Simulation summary

H-terminated Si(100)-(2×1) (initially one H per dimer atom) with 0.8 H atoms per nm² replaced by F, recoil ejection of SiF from the surface, single trajectory, recoil energy 8.685 eV, whole SiF group kicked along the outward surface normal, 3 Si–Si bonds to the surface, group's Si atom 1.51 Å below the topmost atom, 1.18 nm² cell, 0 K by r2SCAN molecular dynamics → SiF center-of-mass kinetic energy along the surface normal at 103.3 fs 0.91 eV, SiF center-of-mass kinetic energy along the surface normal at 131.8 fs 0.62 eV